When the (100) surface of YMn2B2 (I4/mmm) (6.9 Å film) is calculated with HSE06, the net magnetization is 1.12 μ_B/atom.

We ran vdW-DF2 on the (11-20) Co2 Ge1 Mn2 Si1 surface (P-6m2) (t_film = 6.0 Å) and found that its net magnetization is 0.97 μ_B/atom.

We ran r²SCAN on the (110) Al5 Co4 Pd1 surface (P4/mmm) (t_film = 6.0 Å) and found that its net magnetization is 0.29 μ_B/atom.

When the (110) Co4 Ni1 Pt5 surface (P4/mmm) (t_film = 7.5 Å) is calculated with HSE06 (remark: doubtful: the cells may be in different spin or electronic states, so their differences needn't come from the stated change), the net magnetization is 1.21 μ_B/atom.